Computed values

crystal & case & method & remark & mean shift in Ga 2p core-electron binding energy (ΔCEBE) across 7 sites where the atom is gallium, measured from that element's average in the defect-free film [eV] & ΔEB(Ga 2p) relative to the Ga average in the defect-free film (minimum of 7 Ga sites) [eV] & Ga 2p core-level binding energy shift relative to the Ga average in the defect-free film (maximum over 7 sites where the atom is Ga) [eV] \\
\hline
amorphous In-Ga-Zn oxide (In:Ga:Zn = 1:1:4) & metal with a share of the trapped electrons at an O vacancy holding one H (charge -1; with two electrons trapped on metals) & HSE06 ΔSCF on r2SCAN geometries & not checked against measurements; a learned potential made the glass; without the cell's charged background, about 0.2 eV higher per unit of positive charge; some sites may ionize in a larger cell; some sites include a lasting rearrangement of the glass; most sites are probably less stable than at charge +1 & -0.57 & -1.36 & 0.07 \\